DFT results

DFT (r2SCAN) gives Fe3Al2Si3 (P-1) an enthalpy of formation of -0.29 eV atom⁻¹.
r²SCAN+rVV10 predicts that LaYMoO6 (Aea2) has an enthalpy of formation of -3.21 eV atom⁻¹.
r²SCAN+rVV10 predicts that PtGeTe (P21) (no spin) has an enthalpy of formation of -0.48 eV atom⁻¹.
DFT (r2SCAN) predicts that LiScSn (P63/mmc) has an enthalpy of formation of -0.58 eV atom⁻¹.
r²SCAN+U gives Na2Mn2O(AsO4)2 (Cm) an enthalpy of formation of -1.73 eV atom⁻¹.
DFT (PBE) gives MgSnSb2 (I-42d) an enthalpy of formation of -0.14 eV atom⁻¹.
r²SCAN+D4 gives (S4)(PF6)2 (P-1) an enthalpy of formation of -2.12 eV atom⁻¹.
DFT (r2SCAN) predicts that Cu3TaS4 (I-42m) has an enthalpy of formation of -0.66 eV atom⁻¹.
DFT (r2SCAN) gives PbCdOCl2 (C2/m) an enthalpy of formation of -1.39 eV atom⁻¹.
r²SCAN+D4 gives ordered Bi2Te1.5S1.5 (R3m) an enthalpy of formation of -0.35 eV atom⁻¹.
hybrid DFT (HSE06) gives CsSc(SO4)2 (P-3m1) an enthalpy of formation of -2.16 eV atom⁻¹. When CsSc(SO4)2 (phase not stated) is measured, the formation enthalpy is -2592 kJ/mol, or -2.239 eV/atom.
r²SCAN+U predicts that Li4Fe5MoO10 (P-1) has an enthalpy of formation of -1.84 eV atom⁻¹.
DFT (r2SCAN) predicts that CuCr2TeSe2Cl (P41) has an enthalpy of formation of -0.73 eV atom⁻¹.
hybrid DFT (HSE06) predicts that TiBAsO6 (Fdd2) has an enthalpy of formation of -2.17 eV atom⁻¹.
DFT (PBE) gives ordered CsKTe0.4Se0.6 (R3m) an enthalpy of formation of -1.04 eV atom⁻¹.
r²SCAN+rVV10 gives RbPdSb (Cmcm) an enthalpy of formation of -0.34 eV atom⁻¹.